First-principles data

| crystal | case | theory | remark | solute segregation energy, referenced to a substitutional site in bulk CuAl2 (negative values favour segregation) [eV] |
|---|---|---|---|---|
| Ni substituting for Al at the (211) twin boundary in θ-CuAl2 | substituting for Al 0.6 Å from the boundary plane, one solute atom per 0.74 nm² | r²SCAN | not checked against measurements | -0.69 |